formula & symmetry & theory & calculated minimum direct energy gap [eV] \\
\hline
KAs₄O₆Br & P6/mmm, no. 191 & DD-RSH-CAM & 5.707 \\